| formula | symmetry | case | functional | remark | result |
|---|---|---|---|---|---|
| corundum-type Ga₂O₃ | - | interstitial Pd atom, each chemical potential set to the energy per atom of the pure element | rev-vdW-DF2 with HSE06 band edges | a lower state may be missing; not checked against measurements | defect formation energy at mid-gap 4.71 eV; ground-state defect charge for E_F − E_V = E_g/2 2 e |
| aqueous-phase Si-H oxidation of SiH₃-H by H₂O₂ with HCl | - | one-step oxidation mechanism, with 3 additional explicit waters, etchant as a preformed complex at 1 M | PBE0-D3(BJ)/SMD//B3LYP-D4 | this method missed its lab check; the change with temperature is unreliable; another saddle is lower in this method | log₁₀(k_TST/s⁻¹) per bond (80 °C, [preassociated etchant] = 1 M) -8.3 |
| rutile SnO2 | P42/mnm | Zn on Sn's site, charge +2, spin 2, about C2v symmetry, nucleus: Sn with 6 O at 2.06 to 2.10 Å, 4.24 Å from the atom with the most spin, mean of 4 alike | DD-PBE0 on HSE06 geometries | a lower, rearranged state exists; the isotropic part lacks core polarization | isotropic ¹¹⁹Sn hyperfine coupling constant A_iso 5.80 MHz; anisotropic ¹¹⁹Sn hyperfine coupling constant b (A∥ = a + 2b) -0.31 MHz |
| Ru | P6₃/mmc | Ta_Ru + O_i defect complex, supercell of 96 sites, d_pair = 1.94 Å, no host neighbors in common, CN(O–Ru) = 3 | RPBE on rescaled r2SCAN geometries | not checked against measurements | binding energy of the complex (positive if association is favoured) 0.560 eV |
| clean (111) surface of iridium | - | band of the antisymmetric Pt-C stretch of CH3 bonded to Pt (one mode per cell) at the reacting site after the step Pt(MeCp)Me3 → Pt(MeCp)Me2* + Me*, cell covering 1.0 square nanometres | rev-vdW-DF2 | other bonds also changed, which the equation doesn't show; the product may have lower forms | mean internuclear distance r of the bonds taking part in the stretch 2.103 Å |
| reaction Si₃H₈* + Cl* → SiH₃SiH₂SiH₂* + HCl* on Si-terminated NbSi₂(101̄2) precovered with 9.1 Cl per nm² | - | 1.53 nm² of surface per periodic cell | r2SCAN+rVV10//rev-vdW-DF2 | the same calculation in rev-vdW-DF2 missed its lab check on clean surfaces' barriers; the layer has a lower arrangement that the search missed; the barrier may be too high, as the path starts above the reactants' lowest state; the surface itself rearranges; the search may have missed a lower arrangement of the layer; may include a further rebuilding of the surface; it binds differently on the clean surface | change in transition-state energy from the clean surface, with both energies relative to the gas 1.91 eV |
| Se atom taking the place of an N dangling-bond atom backed by two Ga and one Al, near the interface of SiO₂ deposited on polar-face Al₀.₂₅Ga₀.₇₅N | - | interface 2 (SiO₂ on N-polar Al₀.₂₅Ga₀.₇₅N(0001̄)), 1.1 Å into the Al₀.₂₅Ga₀.₇₅N | hybrid DFT (HSE06) | one site in one model; not checked against measurements | passivation reaction energy (negative if exothermic) exchanging atoms with trigonal Se and N2 molecules (Fermi level at mid-gap of Al0.25Ga0.75N) -0.74 eV |
| gas-phase ion-pair formation e⁻ + La(OH)(OiPr)2 → La(OH)(OiPr)⁺ + OiPr⁻ + e⁻ | - | - | B2GP-PLYP-D3(BJ)//ωB97X-D3(BJ) | not checked against measurements | thermodynamic threshold energy at 0 K 7.78 eV |
| Cl on O's site in amorphous In-Zn oxide (In:Zn = 2:1) | - | at an O site originally bonded to In at 2.07 Å, In at 2.15 Å, In at 2.23 Å, In at 2.52 Å | DFT (r2SCAN) | a learned potential made the glass; not checked against measurements; one site in one model; includes a lasting rearrangement of the glass | Fermi level, counted upwards from the conduction band minimum, at which the ion takes two electrons and parts into a neutral O vacancy and a distant ion (charge +1) 0.90 eV |
| reaction CpNi(C3H5)(g) + GeH₄(g) → CpNiH(g) + GeH₃CH₂CHCH₂(g) | - | - | ωB97X-D3(BJ) | - | entropy of reaction at 298 K and 1 bar 73.8 J/(mol K); change in zero-point energy on reaction -5.0 kJ/mol |
| non-crystalline In-Zn oxide of metal composition In:Zn = 1:5 | - | In atom (bonded to 5 O; 2.94 Å from the defect) at interstitial H (charge -1; as a hydroxyl; nearest metals Zn at 2.4 Å, Zn at 2.5 Å, Zn at 2.7 Å, Zn at 2.8 Å and Zn at 2.8 Å) | DFT (r2SCAN) | not checked against measurements; a learned potential made the glass; it may ionize in a larger cell; metals trap two of the electrons, and in HSE06 such forms are almost never as stable as charge +1; without the cell's charged background, about 0.2 eV higher per unit of positive charge; with the core hole its sign may differ | In 1s BE shift (initial state only) vs. mean In BE of the defect-free film 0.11 eV; initial-state indium 1s core-electron binding energy minus that of the same atom without the defect -0.27 eV |
| diamond cubic Si | Fd-3m | B on Si's site next to Ga on Si's site, net spin 0 μB at charge 0 and 1 μB at charge -1 | hybrid DFT (HSE06) | the spin is unsure; such energies were too low in their lab check | photon energy of vertical emission on electron capture at charge 0, if radiative 0.50 eV; E_opt (vertical), hole photoionization to the valence band from charge 0 0.64 eV |
| bare GaN(101̄0) surface | - | C atom (bonded to O and W; one of 5 alike) of intact adsorbed W(CO)6, adsorbed at a surface density of 1.01 × 10¹⁴ per cm² | r2SCAN on r2SCAN+rVV10 geometries | at best metastable, as a reacted form is lower | Q_Bader of C (ground state) 0.70 e; range of initial-state C 1s core-level shifts among like atoms (max − min) 0.38 eV |
| fragmentation of adsorbed CHCCHCHC into CCHCHC and CH adspecies on Al-terminated Ni₂Al₃(101̄1) | - | - | harmonic transition-state theory on RPBE//rev-vdW-DF2 | - | log10 of the forward rate constant in s⁻¹ at 200 °C -1.8; log10 of the forward rate constant in s⁻¹ at 300 °C 0.8; log10 of the forward rate constant in s⁻¹ at 400 °C 2.6; log10 of the backward rate constant in site⁻¹ s⁻¹ at 300 °C and unit coverages -4.8 |
| hydroxylated h-La₂O₃(0001) (10.0 OH nm⁻²) | - | band of the skeletal bend at La bonded to eight O (mixed with the Hf-O stretch of OH bonded to Hf and two La; bend of OH bonded to three La; one mode per cell) at the reacting site after the step O-H* + HfCl4 → O-HfCl3* + HCl, cell covering 1.2 square nanometres | rev-vdW-DF2 | not checked against measurements; one of several forms of this termination; the product may have lower forms | IR intensity per cell with the field normal to the surface 0.8 km/mol |
| 4H-SiC | - | pair made of an Al dopant on a Si site and a F dopant on a C site, 4H polytype, charge 0, on the C site with 4 Si at 1.89 Å and the Si site with 4 C at 1.89 to 1.90 Å, atom: F with 1 Si at 1.70 Å and 1 Al at 1.85 Å, part of the defect | PBEsol ΔSCF on r2SCAN geometries | such values missed their lab check, which had only other elements | F 1s core-level binding energy shift relative to substitutional F on the C site in charge state +1 -0.49 eV |
| clean (110) surface of molybdenum | - | band of the C-H stretch of CH2 bonded to two Mo and O (the lower in wavenumber of 2 such; one mode per cell) at the reacting site after the step OMe* → H2C=O* + H* (earlier: OMe is adsorbed alone), cell covering 1.1 square nanometres | rev-vdW-DF2 | such values missed their lab check in r2SCAN+rVV10; the product may have lower forms | harmonic vibrational wavenumber ν̃ 2417 1/cm |
| Sn_Ni defect at a site 3.4 Å under the (100) surface of ferromagnetically ordered Ni | - | - | r2SCAN+rVV10 on rescaled rev-vdW-DF2 geometries | the same calculation in rev-vdW-DF2 missed its lab check on pure metals | ΔE_sub for Sn replacing Ni, bulk α-Sn and ferromagnetic solid Ni references 0.10 eV; segregation energy E_seg with respect to the same type of site at a depth of 5.2 Å (negative if this site is favoured) 0.01 eV |
| an O vacancy near the interface of SiO2 on the polar faces of 4H-SiC (model 3) | - | 0.7 Å into the amorphous SiO2 from interface 1, the Si face, (0001), of 4H-SiC against SiO2, total charge 0, reaction: among the atoms of Si-Si + H2, a step that breaks H-H and forms Si-H and Si-H | DFT (r2SCAN) | one path at one site in one model; a more direct path may be much lower; not checked against measurements | transition-state energy relative to the isolated neutral site and gas-phase H₂ 1.21 eV |
| amorphous InGaZnO4 | - | In atom (neighbours O at 2.09, 2.15, 2.18, 2.20, 2.23 and 2.30 Å; nearest metal Ga at 3.01 Å; 2.77 Å from the defect) at interstitial H (charge +1; as a hydroxyl; nearest metals Ga at 2.5 Å, Ga at 2.5 Å, In at 2.8 Å, In at 2.8 Å and Ga at 3.2 Å) | LAK ΔSCF on r2SCAN geometries | not checked against measurements; a learned potential made the glass; includes a lasting rearrangement of the glass; without the cell's charged background, about 0.2 eV higher per unit of positive charge | In 3d binding energy relative to the average for indium in the defect-free film -0.14 eV |
| adsorbed WF₆ on Ge(111):H with every surface Ge site bearing one H | - | molecularly adsorbed at 0.80 per nm² | RPBE-D3//r2SCAN+rVV10 | not checked against measurements; the gap nearly closes, so it's sensitive to the cell and method | adsorption energy (negative if bound) -0.31 eV |
| Ni₂Si | Pnma | interstitial Br atom, minimum-energy configuration, Br uptake from Br₂ gas | r2SCAN+rVV10 on rescaled r2SCAN geometries | not checked against measurements; the whole cell distorts with the interstitial, so it may depend much on the cell's size; the small cell strains the interstitial, raising its energy | solution energy without ZPE correction 7.50 eV; energy of dissolution (r2SCAN ZPVE included) 7.52 eV |
| gaseous WO2(NMe2) | - | name: (dimethylamido)dioxotungsten | G0W0@ωB97X-D3(BJ)//ωB97X-D3(BJ) | not checked against measurements | binding energy of the occupied level numbered 1 from the HOMO, degenerate sets counted once 8.8 eV; binding energy of the occupied level numbered 2 from the HOMO, degenerate sets counted once 10.2 eV; binding energy of the occupied level numbered 3 from the HOMO, degenerate sets counted once 10.8 eV; binding energy of the occupied level numbered 4 from the HOMO, degenerate sets counted once 11.3 eV; binding energy of the occupied level numbered 5 from the HOMO, degenerate sets counted once 12.0 eV; binding energy of the occupied level numbered 6 from the HOMO, degenerate sets counted once 12.7 eV |
| a Ge dangling bond (backed by two O and one Ge) with added OH near the interface of GeO2 on Ge(001) (model 2) | - | 1.2 Å into the amorphous GeO2 from interface 1 | HISS | one site in one model; the site was built around H, so may be tight; a lower structure may be missing; not checked against measurements | E_b (positive if bound) relative to an isolated OH radical at fixed charge 0 4.34 eV; binding energy of OH (positive for bound) referenced to the free OH radical, E_F at the valence-band maximum of Ge 3.59 eV; binding energy (positive if bound) relative to a free OH radical, Fermi level at mid-gap of Ge 4.06 eV; E_bind (gas-phase OH radical reference, >0 = bound), E_F = E_CBM of Ge 4.07 eV |